First-principles data

ωB97M-V//ωB97X-D3(BJ) predicts that the reactant complex of the gas-phase reaction MoO2(acac)2 + cyclo[NHSiH2NHSiH2] → MoO2(NHSiH2NHSiH2OC(CH3)(CHC(O)(CH3)))(acac) (singlet; second reactant: a molecular model of a silazane ring of two Si; surface modeled: silicon nitride; acac: acetylacetonate) (remark: not checked against measurements; a structure keeps a stray imaginary mode) has a H_rel (298 K, separated reactants as zero) of -32.5 kJ mol⁻¹.